{"formula": "beta-antimony telluride", "xc": "r2SCAN+rVV10", "interband ε2 (0.5 eV)": 16, "interband ε2 (0.75 eV)": 39, "interband ε2 (1 eV)": 52, "interband ε2 (1.25 eV)": 71, "interband ε2 (1.5 eV)": 45, "interband ε2 (2 eV)": 34}
{"formula": "HfTaCo", "sg": "Fmmm", "xc": "r2SCAN", "interband ε2 (3 eV)": 18, "interband ε2 (5 eV)": 8.8}
{"formula": "W₃B₂", "sg": "Immm", "xc": "r2SCAN", "interband ε2 (0.5 eV)": 64, "interband ε2 (0.75 eV)": 58, "interband ε2 (1 eV)": 46, "interband ε2 (1.25 eV)": 31, "interband ε2 (1.5 eV)": 27, "interband ε2 (2 eV)": 27}
{"formula": "Dy₄CoCd", "sg": "F4̄3m", "xc": "r2SCAN", "interband ε2 (3 eV)": 12, "interband ε2 (5 eV)": 4.9}
{"formula": "MgAg5", "sg": "C2/m", "xc": "r2SCAN", "interband ε2 (3 eV)": 3.1, "interband ε2 (5 eV)": 3.6}
{"formula": "HfNb₂Re₃", "sg": "P4/mmm", "xc": "r2SCAN", "interband ε2 (0.5 eV)": 33, "interband ε2 (0.75 eV)": 13, "interband ε2 (1 eV)": 21, "interband ε2 (1.25 eV)": 28, "interband ε2 (1.5 eV)": 25, "interband ε2 (2 eV)": 28}
{"formula": "MgIr₂Ga", "sg": "P4/mmm", "xc": "r2SCAN", "interband ε2 (3 eV)": 13, "interband ε2 (5 eV)": 6.3}
{"formula": "Sc2AsTe", "sg": "R-3m", "xc": "r2SCAN", "interband ε2 (0.5 eV)": 5.3, "interband ε2 (0.75 eV)": 2.2, "interband ε2 (1 eV)": 1.8, "interband ε2 (1.25 eV)": 6.7, "interband ε2 (1.5 eV)": 9.4, "interband ε2 (2 eV)": 7.7}